Calculated properties

At the DFT (r2SCAN) level, YInAl2 (P4/mmm) shows an Im ε_inter at ħω = 3 eV of 15 and an Im ε_inter at ħω = 5 eV of 8.9.